r²SCAN gives Al<sub>4</sub>Cu<sub>2</sub>Fe [No. 139] a formation energy of -0.21 eV/atom.

r²SCAN+rVV10 predicts that Ga2SbP [I-42d] has a formation energy of -0.33 eV/atom.

r²SCAN predicts that the (111) facet of TiPrN<sub>2</sub> [No. 59] has a work function of 2.77 eV.

r²SCAN predicts that gamma-phase Zn<sub>11</sub>Ni<sub>2</sub> has a magnetic moment of 0.00 μB/atom.

revTPSS predicts that beta-AlNi has a magnetic moment of 0.00 μB/atom.

r²SCAN predicts that Co<sub>2</sub>ScB<sub>2</sub> [No. 139] has a formation energy of -0.56 eV/atom.

r²SCAN gives Ba2MnO4 [Pnma] a bulk modulus of 72 GPa.

r²SCAN predicts that the (110) facet of Ni<sub>4</sub>Cu<sub>3</sub>BiO<sub>12</sub> [No. 204] has a surface energy of 1.18 J/m2.